At the HSE06 on r2SCAN geometries level, an O atom (neighbours Zn at 1.89 Å (which has 5 O), Zn at 1.95 Å (3 O), In at 2.05 Å (6 O); 2.84 Å from the defect) at an O vacancy holding two H (charge 0; as two H on metals; the missing O was bonded to 3 In and 1 Zn; nearest metals In at 2.1 Å, In at 2.3 Å, Zn at 2.3 Å, In at 2.4 Å and Zn at 2.9 Å) in am-InGaZnO4 (remark: such values missed their lab check; a learned potential made the glass; includes a lasting rearrangement of the glass) shows a quadrupole coupling C_Q of ¹⁷O of 4.58 MHz and a field-gradient asymmetry η of 0.65.